DFT results

Calculations on Al/Co-terminated CoAl(110) with adsorbed Al(CH2CHCH2)(CH3)2 with detailed balance with unit sticking on rev-vdW-DF2 (remark: this method missed its lab check on binding energies; a bond is so stretched that an adsorbate may be little more than its pieces; some starts fell apart, so it may be short-lived) yield a desorption rate constant at 200 °C, log10(k/s⁻¹) of -10.0, a desorption rate constant at 300 °C, log10(k/s⁻¹) of -5.1 and a desorption rate constant at 400 °C, log10(k/s⁻¹) of -1.7.
With detailed balance with unit sticking on rev-vdW-DF2, we obtain for Al/Ir-terminated IrAl(110) with adsorbed AlI (remark: this method missed its lab check on binding energies) a desorption rate constant at 200 °C, log10(k/s⁻¹) of -19.0, a desorption rate constant at 300 °C, log10(k/s⁻¹) of -12.8 and a desorption rate constant at 400 °C, log10(k/s⁻¹) of -8.5.
Calculations on Co/Si-terminated CoSi2(110) with adsorbed CH3CCH with detailed balance with unit sticking on optB88-vdW//rev-vdW-DF2 (remark: the same calculation in rev-vdW-DF2 missed its lab check on binding energies) yield a desorption rate constant at 200 °C, log10(k/s⁻¹) of -7.3, a desorption rate constant at 300 °C, log10(k/s⁻¹) of -2.9 and a desorption rate constant at 400 °C, log10(k/s⁻¹) of 0.1.
With detailed balance with unit sticking on r2SCAN+rVV10//rev-vdW-DF2, we obtain for AlH2F* on Al-terminated Al3Ti(110) (remark: the same calculation in rev-vdW-DF2 missed its lab check on binding energies) a desorption rate constant at 200 °C, log10(k/s⁻¹) of -4.7, a desorption rate constant at 300 °C, log10(k/s⁻¹) of -0.9 and a desorption rate constant at 400 °C, log10(k/s⁻¹) of 1.7.
Calculations on adsorbed C6H6 on the silicon-terminated (210) surface of TiSi (indexed with b < c < a) with detailed balance with unit sticking on rev-vdW-DF2 (remark: this method missed its lab check on binding energies) yield a desorption rate constant at 200 °C, log10(k/s⁻¹) of 9.1, a desorption rate constant at 300 °C, log10(k/s⁻¹) of 10.1 and a desorption rate constant at 400 °C, log10(k/s⁻¹) of 10.8.
With detailed balance with unit sticking on r2SCAN+rVV10//rev-vdW-DF2, we obtain for H2 adsorbed on the Pt (111) facet (remark: the same calculation in rev-vdW-DF2 missed its lab check on binding energies) a desorption rate constant at 200 °C, log10(k/s⁻¹) of 11.4, a desorption rate constant at 300 °C, log10(k/s⁻¹) of 11.4 and a desorption rate constant at 400 °C, log10(k/s⁻¹) of 11.3.
With detailed balance with unit sticking on r2SCAN+rVV10//rev-vdW-DF2, we obtain for CH3N(CH3)CH2C(CH3)O adsorbed on Ni/Si-terminated NiSi(111) (remark: the same calculation in rev-vdW-DF2 missed its lab check on binding energies) a desorption rate constant at 200 °C, log10(k/s⁻¹) of -11.8, a desorption rate constant at 300 °C, log10(k/s⁻¹) of -6.1 and a desorption rate constant at 400 °C, log10(k/s⁻¹) of -2.1.
With detailed balance with unit sticking on RPBE//rev-vdW-DF2, we obtain for HCHO adsorbed on Sc/Si-terminated ScSi(010) (axes c < a < b) (remark: the same calculation in rev-vdW-DF2 missed its lab check on binding energies) a desorption rate constant at 200 °C, log10(k/s⁻¹) of 0.1, a desorption rate constant at 300 °C, log10(k/s⁻¹) of 2.9 and a desorption rate constant at 400 °C, log10(k/s⁻¹) of 4.9.